a-InGaZnO$_4$ at a low density of 5.24 g/cm³, O atom (bonded to 2 Ga and 1 Zn; 3.84 Å from the defect) at an O vacancy holding one H (charge -1; as H on metal; the missing O was bonded to 2 Ga and 1 Zn; nearest metals Ga at 1.7 Å, Ga at 1.8 Å, Zn at 3.1 Å, Zn at 3.3 Å and In at 3.4 Å) by r²SCAN (remark: such values missed their lab check; a learned potential made the glass; metals trap two of the electrons, and in HSE06 such forms are almost never as stable as charge +1) => nuclear quadrupole coupling constant C_Q of ¹⁷O 5.12 MHz, electric field gradient asymmetry parameter 0.47
amorphous In-Ga-Zn oxide (In:Ga:Zn = 2:1:1), O atom (bonded to 3 In; 2.72 Å from the defect) at an O vacancy (charge +2; the missing O was bonded to 4 In; nearest metals In at 2.1 Å, In at 2.5 Å, In at 2.6 Å, In at 2.7 Å and Zn at 3.6 Å) by r²SCAN (remark: such values missed their lab check; a learned potential made the glass) => nuclear quadrupole coupling constant C_Q of ¹⁷O 5.85 MHz, electric field gradient asymmetry parameter 0.83
a-InGaZnO (In:Ga:Zn = 4:2:3), O atom (bonded to 1 In, 1 Ga and 1 Zn at 1.84 to 2.22 Å), pristine, quenched model 1 by r2SCAN with semicore states (remark: such values missed their lab check; a learned potential made the glass) => nuclear quadrupole coupling constant C_Q of ¹⁷O 5.84 MHz
non-crystalline In-Ga oxide of metal composition In:Ga = 1:1, O atom (bonded to 2 In and 1 Ga; 2.61 Å from the defect) at an O vacancy holding one H (charge -1; as H on metal; the missing O was bonded to 1 In and 2 Ga; nearest metals In at 1.5 Å, Ga at 1.7 Å, Ga at 2.7 Å, Ga at 3.5 Å and In at 3.7 Å) by LAK on r2SCAN geometries (remark: such values missed their lab check; a learned potential made the glass; metals trap two of the electrons, and in HSE06 such forms are almost never as stable as charge +1) => nuclear quadrupole coupling constant C_Q of ¹⁷O 4.10 MHz
non-crystalline Ga-Zn oxide of metal composition Ga:Zn = 1:5, O atom (bonded to 4 Zn; 2.31 Å from the defect) at interstitial H (charge +1; as a hydroxyl; nearest metals Zn at 2.3 Å, Zn at 2.4 Å, Zn at 2.5 Å, Zn at 2.7 Å and Zn at 2.7 Å) by LAK on r2SCAN geometries (remark: such values missed their lab check; a learned potential made the glass; includes a lasting rearrangement of the glass) => nuclear quadrupole coupling constant C_Q of ¹⁷O -1.90 MHz
non-crystalline Ga-Zn oxide of metal composition Ga:Zn = 2:1, O atom (bonded to 2 Ga and 1 Zn; 3.31 Å from the defect) at an O vacancy holding one H (charge +1; as H on metal; the missing O was bonded to 3 Ga; nearest metals Ga at 1.8 Å, Ga at 2.0 Å, Ga at 2.3 Å, Ga at 3.3 Å and Zn at 3.4 Å) by LAK on r2SCAN geometries (remark: such values missed their lab check; a learned potential made the glass) => nuclear quadrupole coupling constant C_Q of ¹⁷O 4.85 MHz
amorphous In-Ga oxide (In:Ga = 2:1), O atom (neighbours Ga at 1.87 Å (which has 4 O), Ga at 1.88 Å (4 O), In at 2.15 Å (5 O); 1.97 Å from the defect) at an O vacancy (charge 0; the missing O was bonded to 3 In and 1 Ga; nearest metals In at 1.7 Å, In at 2.0 Å, Ga at 2.2 Å, In at 2.7 Å and Ga at 3.3 Å) by LAK on r2SCAN geometries (remark: such values missed their lab check; a learned potential made the glass; includes a lasting rearrangement of the glass) => nuclear quadrupole coupling constant C_Q of ¹⁷O 5.04 MHz, electric field gradient asymmetry parameter 0.28
amorphous In-Ga-Zn oxide (In:Ga:Zn = 1:3:2), O atom (bonded to 1 In, 2 Ga and 1 Zn; 3.58 Å from the defect) at an O vacancy holding one H (charge +1; as H on metal; the missing O was bonded to 3 Ga and 1 Zn; nearest metals Ga at 1.8 Å, Ga at 2.2 Å, Ga at 2.3 Å, Zn at 2.3 Å and Ga at 2.9 Å) by r²SCAN (remark: such values missed their lab check; a learned potential made the glass) => nuclear quadrupole coupling constant C_Q of ¹⁷O 2.97 MHz, electric field gradient asymmetry parameter 0.70
amorphous Ga-Zn oxide (Ga:Zn = 1:1), O atom (bonded to 1 Ga and 2 Zn; 2.93 Å from the defect) at an O vacancy holding two H (charge +2; as one H on metal and a hydroxyl; the missing O was bonded to 2 Ga and 2 Zn; nearest metals Ga at 1.8 Å, Zn at 2.6 Å, Zn at 2.9 Å, Ga at 3.0 Å and Zn at 3.1 Å) by LAK on r2SCAN geometries (remark: such values missed their lab check; a learned potential made the glass) => nuclear quadrupole coupling constant C_Q of ¹⁷O 4.93 MHz
Ga$_2$O$_3$ in the amorphous phase, O atom (bonded to 3 Ga; 3.90 Å from the defect) at interstitial H (charge -1; as H on metal; nearest metals Ga at 1.6 Å, Ga at 2.1 Å, Ga at 2.8 Å, Ga at 2.8 Å and Ga at 3.5 Å) by LAK on r2SCAN geometries (remark: such values missed their lab check; a learned potential made the glass; usually not the lowest form at this charge) => nuclear quadrupole coupling constant C_Q of ¹⁷O 4.37 MHz
a-InGaZnO (In:Ga:Zn = 1:1:2), O atom (bonded to 2 In and 2 Zn at 2.02 to 2.21 Å), pristine, quenched model 6 by LAK on r2SCAN geometries (remark: such values missed their lab check; a learned potential made the glass) => nuclear quadrupole coupling constant C_Q of ¹⁷O -3.36 MHz
non-crystalline In-Zn oxide of metal composition In:Zn = 1:3, O atom (bonded to 1 In and 3 Zn; 3.45 Å from the defect) at an O vacancy (charge 0; the missing O was bonded to 2 In and 2 Zn; nearest metals Zn at 1.5 Å, In at 1.9 Å, In at 2.4 Å, Zn at 2.6 Å and Zn at 3.0 Å) by LAK on r2SCAN geometries (remark: such values missed their lab check; a learned potential made the glass; it may ionize in a larger cell; includes a lasting rearrangement of the glass) => nuclear quadrupole coupling constant C_Q of ¹⁷O 2.00 MHz